Calculated properties

[r²SCAN] Ba5In (P4/mmm, No. 123), +1.2% isotropic strain within the (100) plane: average volume per atom = 58.5 Å³/atom
[GGA-PBEsol] Ag2ZnPbS4 (I-42m), at 3 GPa: lowest optical-branch frequency at the BZ center (negative for an imaginary mode) = 34.69 cm^-1
[r²SCAN] Ba2Cd2O2SeTe (P3m1, No. 156): average volume per atom = 26.9 Å³/atom
[r2SCAN+SOC] In4AlGaN4Sb2 (P1): N(E) within ~0.4 eV of EF = 0.201 states/eV per atom
[LDA] WRu3 (Pmm2) (remark: doubtful: it includes the strain energy of another functional's geometry): ΔE (vs. P63/mmc phase) = 39.35 meV atom⁻¹
[HSE] KLaZr2O6 (Imm2, No. 44): average volume per atom = 13.9 Å³/atom
[HSE06+D3(BJ)] Al2S3 (C2/m): lowest optical-branch frequency at the BZ center (negative for an imaginary mode) = 60.88 cm^-1
[DD-RSH-CAM] ordered BeMgSe1.5Te0.5 (R3m, No. 160), uniaxial strain ∥ [1-100]: +1%: calculated E_gap = 2.61 eV
[PBEsol+D3(BJ)] LiAuP2 (Cm, No. 8) (remark: doubtful: this method may have relaxed the cell to another structure than the given one): calculated E_gap = 0.00 eV
[LDA] MgY2Rh (P4/mmm): N(E) within ~0.2 eV of EF = 0.846 states/eV per atom
[r²SCAN] Mg2CdAu3Zn2 (Immm, No. 71): lowest optical-branch frequency at the BZ center (negative for an imaginary mode) = 38.65 cm^-1
[HSE] Ni2AuGa (P4/mmm, No. 123), -1.2% isotropic strain within the (001) plane: average volume per atom = 12.8 Å³/atom
[HISS] ilmenite ZnSnO3: average volume per atom = 11.2 Å³/atom
[HSE] NbNiCo4 (F-43m, No. 216): calculated E_gap = 0.00 eV
[evGW0@r2SCAN] BaBeAsH (P3m1, No. 156): calculated E_gap = 2.36 eV
[r²SCAN] MnCuZn6 (P4/mmm, No. 123), -1% isotropic strain within the (001) plane: N(E) within ~0.2 eV of EF = 0.277 states/eV per atom, spin polarization near EF = -24.99 %, maximum site-projected spin moment = 3.658 Bohr magnetons, average of the two in-plane principal stresses (tension taken as positive) = -0.280 GPa